Simulation summary

Calculations on Mo(CO)6 adsorbed on bare CoSi2(111), ending in a Si-Co-Si trilayer (coverage 0.91 per nm², intact) with r2SCAN+rVV10 (remark: at best metastable, as a reacted form is lower in r2SCAN+rVV10) yield a Bader charge on the adsorbate (net, positive for electron loss) of -0.74 e and a Φ(with adsorbate) − Φ(without adsorbate) of -0.58 eV. Calculations on WF6 on the 0.25 ML hcp-O (2×2) precovered Ru(0001) surface (molecularly adsorbed at 0.99 per nm²) with r2SCAN+rVV10 (remark: partly dissociated, with a bond stretched by over 18%; a bond of the surface opens) yield a Bader charge on the adsorbate (net, positive for electron loss) of -0.40 e and a Φ(with adsorbate) − Φ(without adsorbate) of 1.47 eV. With r2SCAN+rVV10, we obtain for AlMe2Cl adsorbed on a free monolayer of MoS2 (coverage 0.72 per nm², intact) a Bader charge on the adsorbate (net, positive for electron loss) of 0.02 e and an E_vac(after adsorption) − E_vac(before adsorption) of 0.34 eV. With rev-vdW-DF2, we obtain for N2H4 adsorbed on Mo(110) precovered with 5.3 Cl per nm² (1.12 nm² cell) a Bader charge on the adsorbate (net) of 0.11 e, a change in surface work function after adsorption of -0.83 eV and a highest harmonic wavenumber of the adsorbate of 3365 cm-1. Calculations on SiCl2CH3 adsorbed on Ir(111) with rev-vdW-DF2 yield a Bader charge on the adsorbate (net) of 0.45 e, a ΔΦ upon adsorption (1 adsorbate per 1.03 nm²) of -0.40 eV and a highest harmonic wavenumber of the adsorbate of 3032 cm-1. With rev-vdW-DF2, we obtain for SiHF2(ads) on the mixed Si–Ti termination of C54-TiSi2(131) (unit cell edges a < b < c) a Bader charge on the adsorbate (net) of -0.52 e, a ΔΦ upon adsorption (1 adsorbate per 1.11 nm²) of 0.57 eV and a highest harmonic wavenumber of the adsorbate of 1346 cm-1. Calculations on SiF4(ads) on a-InGaZnO4, OH site density 6.9 /nm² (molecularly adsorbed at 0.86 per nm²) with r2SCAN+rVV10 (remark: one small patch, and a learned potential made the glass; the surface is metastable, as it has a lower form; a bond of the surface opens) yield a Bader charge on the adsorbate (net, positive for electron loss) of -0.06 e and an E_vac(after adsorption) − E_vac(before adsorption) of 0.63 eV. Calculations on MeOH adsorbed on amorphous Si2N2O with 1.7 NH2, 3.4 OH and 3.4 NH per nm² (molecularly adsorbed at 0.85 per nm²) with r2SCAN+rVV10 (remark: one small patch, and a learned potential made the glass; the surface is metastable, as it has a lower form) yield a Bader charge on the adsorbate (net, positive for electron loss) of 0.01 e and an E_vac(after adsorption) − E_vac(before adsorption) of -0.29 eV. With r2SCAN+rVV10, we obtain for aniline adsorbed on bare rutile TiO2(110) (molecularly adsorbed at 0.87 per nm²) a Bader charge on the adsorbate (net, positive for electron loss) of 0.15 e and an E_vac(after adsorption) − E_vac(before adsorption) of -0.85 eV. Calculations on NEt3 adsorbed on Si(100)-(2×1), with one OH and one H on each dimer, and every OH on the same side of the row (molecularly adsorbed at 0.85 per nm²) with r2SCAN+rVV10 yield a Bader charge on the adsorbate (net, positive for electron loss) of 0.10 e and an E_vac(after adsorption) − E_vac(before adsorption) of -0.53 eV. With rev-vdW-DF2, we obtain for Ta(CH2)(CH3) adsorbate on TaSi2(10-12), Si-terminated a Bader charge on the adsorbate (net) of -0.26 e, a ΔΦ upon adsorption (1 adsorbate per 1.53 nm²) of -0.31 eV and a highest harmonic wavenumber of the adsorbate of 3003 cm-1. Calculations on AlMe2(OiPr) adsorbed on Si0.5Ge0.5(100)-(2×1), with one H on each dimer atom (molecularly adsorbed at 0.82 per nm²) with r2SCAN+rVV10 (remark: one random arrangement of the alloy; at best metastable, as a reacted form is lower in r2SCAN+rVV10) yield a Bader charge on the adsorbate (net, positive for electron loss) of -0.01 e and an E_vac(after adsorption) − E_vac(before adsorption) of 0.29 eV. With rev-vdW-DF2, we obtain for CCN adsorbed on Al/Rh-terminated RhAl(110) a Bader charge on the adsorbate (net) of -1.54 e, a ΔΦ upon adsorption (1 adsorbate per 1.01 nm²) of 1.12 eV and a highest harmonic wavenumber of the adsorbate of 2132 cm-1. With rev-vdW-DF2, we obtain for cyclo[CH(O)CH2CHCHCHCH2CH2CH] adsorbed on Cu(111) a Bader charge on the adsorbate (net) of -0.98 e, a ΔΦ upon adsorption (1 adsorbate per 0.9 nm²) of -0.93 eV and a highest harmonic wavenumber of the adsorbate of 3006 cm-1. With rev-vdW-DF2, we obtain for Ir(CH3C(O)CHC(CH2)O)(CO)2 adsorbed on Si-terminated IrSi(011) (axes b < a < c) (remark: a bond is so stretched that an adsorbate may be little more than its pieces) a Bader charge on the adsorbate (net) of -1.61 e, a ΔΦ upon adsorption (1 adsorbate per 1.57 nm²) of -0.44 eV and a highest harmonic wavenumber of the adsorbate of 3092 cm-1. With rev-vdW-DF2, we obtain for CHCHC adsorbate on RuAl(100), Al-terminated a Bader charge on the adsorbate (net) of -2.51 e, a ΔΦ upon adsorption (1 adsorbate per 1.07 nm²) of 0.29 eV and a highest harmonic wavenumber of the adsorbate of 2960 cm-1. With r2SCAN+rVV10, we obtain for CF4(ads) on a-SiO2, OH site density 4.1 /nm² (molecularly adsorbed at 0.69 per nm²) (remark: one small patch, and a learned potential made the glass; the surface is metastable, as it has a lower form) a Bader charge on the adsorbate (net, positive for electron loss) of -0.02 e and an E_vac(after adsorption) − E_vac(before adsorption) of -0.02 eV. Calculations on CH2C(CH)CCH adsorbed on Ru/Si-terminated CsCl-type RuSi(110) with rev-vdW-DF2 yield a Bader charge on the adsorbate (net) of -2.35 e, a ΔΦ upon adsorption (1 adsorbate per 0.97 nm²) of -0.63 eV and a highest harmonic wavenumber of the adsorbate of 3119 cm-1. Calculations on CCCHCC/θ-CuAl2(001) (Al-terminated) with rev-vdW-DF2 yield a Bader charge on the adsorbate (net) of -2.74 e, a ΔΦ upon adsorption (1 adsorbate per 1.46 nm²) of -0.15 eV and a highest harmonic wavenumber of the adsorbate of 3058 cm-1. Calculations on CH3CCHC adsorbed on the NiSi (010) facet terminated by nickel and silicon (b axis shortest, c axis longest) with rev-vdW-DF2 yield a Bader charge on the adsorbate (net) of -2.15 e, a ΔΦ upon adsorption (1 adsorbate per 1.16 nm²) of -0.47 eV and a highest harmonic wavenumber of the adsorbate of 2996 cm-1. With r2SCAN+rVV10, we obtain for MgCp2 adsorbed on a free monolayer of WSe2 (molecularly adsorbed at 0.66 per nm²) a Bader charge on the adsorbate (net, positive for electron loss) of 0.03 e and an E_vac(after adsorption) − E_vac(before adsorption) of -0.18 eV. Calculations on CH3C(C)CH adsorbed on Rh(111) with rev-vdW-DF2 yield a Bader charge on the adsorbate (net) of -0.43 e, a ΔΦ upon adsorption (1 adsorbate per 1.01 nm²) of -0.65 eV and a highest harmonic wavenumber of the adsorbate of 3029 cm-1. With rev-vdW-DF2, we obtain for Ta(NH2)I5 adsorbed on (10-11)-oriented ε-TaN terminated by nitrogen atoms (remark: some starts fell apart, so it may be short-lived) a Bader charge on the adsorbate (net) of -1.06 e, a ΔΦ upon adsorption (1 adsorbate per 1.12 nm²) of 0.08 eV and a highest harmonic wavenumber of the adsorbate of 3445 cm-1. Calculations on Hf(OtBu)4 adsorbed on TiN(111), with a full layer of NH in the places of the next N (molecularly adsorbed at 0.68 per nm²) with r2SCAN+rVV10 (remark: an idealized termination) yield a Bader charge on the adsorbate (net, positive for electron loss) of -0.01 e and a Φ(with adsorbate) − Φ(without adsorbate) of -0.28 eV. With rev-vdW-DF2, we obtain for BC adsorbate on Al3Ta(110), Al-terminated a Bader charge on the adsorbate (net) of -2.54 e, a ΔΦ upon adsorption (1 adsorbate per 1.4 nm²) of 0.33 eV and a highest harmonic wavenumber of the adsorbate of 1223 cm-1. Calculations on TiCl4 on the hydroxylated (111) surface of cubic bixbyite Y2O3, 3.1 bridging OH nm⁻² (molecularly adsorbed at 0.52 per nm²) with r2SCAN+rVV10 (remark: at best metastable, as a reacted form is lower in r2SCAN+rVV10) yield a Bader charge on the adsorbate (net, positive for electron loss) of -0.52 e and an E_vac(after adsorption) − E_vac(before adsorption) of 1.04 eV. Calculations on WCl2 on Si-terminated tetragonal WSi2(112) with rev-vdW-DF2 yield a Bader charge on the adsorbate (net) of -0.63 e, a ΔΦ upon adsorption (1 adsorbate per 1.24 nm²) of 0.43 eV and a highest harmonic wavenumber of the adsorbate of 339 cm-1. With rev-vdW-DF2, we obtain for C/Al3Sc(111) (Al/Sc termination, N precoverage 13.8 nm⁻²) (slab cell with a surface area of 1.16 nm²) (remark: the surface itself rearranges; the layer rearranges into a higher form than its reference, and a lower one may exist; an adsorbed atom has sunk below the surface; an adsorbed state may be short-lived; the layer has a lower arrangement that the search missed; the layer is metastable) a Bader charge on the adsorbate (net) of -2.77 e, a change in surface work function after adsorption of 0.51 eV and a highest harmonic wavenumber of the adsorbate of 643 cm-1. With rev-vdW-DF2, we obtain for CH2CHC(O)CHCHCHCH adsorbed on the Ni (111) facet (remark: close to its periodic image, so may depend on the cell's size) a Bader charge on the adsorbate (net) of -1.07 e, a ΔΦ upon adsorption (1 adsorbate per 0.85 nm²) of -0.91 eV and a highest harmonic wavenumber of the adsorbate of 3045 cm-1. Calculations on SiH3SiH2SiH2 adsorbed on Sc/Si-terminated ScSi(010) (axes c < a < b) with rev-vdW-DF2 (remark: the program warned about an electronic state) yield a Bader charge on the adsorbate (net) of -1.48 e, a ΔΦ upon adsorption (1 adsorbate per 1.16 nm²) of 1.36 eV and a highest harmonic wavenumber of the adsorbate of 2111 cm-1. With r2SCAN+rVV10, we obtain for PH3 adsorbed on Ge(100)-(2×1), with one Cl on each dimer atom (coverage 0.78 per nm², intact) a Bader charge on the adsorbate (net, positive for electron loss) of 0.01 e and an E_vac(after adsorption) − E_vac(before adsorption) of -0.01 eV. With r2SCAN+rVV10, we obtain for adsorption system of SiH3(NiPr2) on hydroxylated ZrO2(-111) (monoclinic phase), 4.5 bridging OH nm^-2 (molecularly adsorbed at 0.75 per nm²) (remark: a bond of the surface opens) a Bader charge on the adsorbate (net, positive for electron loss) of 0.27 e and an E_vac(after adsorption) − E_vac(before adsorption) of 0.06 eV.